When Zn impurity at the Sigma 3 (111) symmetric tilt boundary about [1-10] in bcc Mo (most stable interstitial site, solute coverage of 1 atom per 0.69 nm²) is calculated with r²SCAN (remark: this method missed its lab check), the solute binding energy relative to a substitutional site in bulk Mo, negative if bound is -0.13 eV.